[r2SCAN on HSE06 geometries] HfZrO4 in Pc, Cu on Hf's site, polar orthorhombic phase, Hf and Zr in alternate (001) planes, charge +2, spin 3/2, about C1 symmetry (remark: a lower, rearranged state exists): net spin on all the Cu atoms = 0.01 electrons, net spin on all the Hf atoms = -0.04 electrons, net spin on all the O atoms = 3.08 electrons, net spin on all the Zr atoms = -0.05 electrons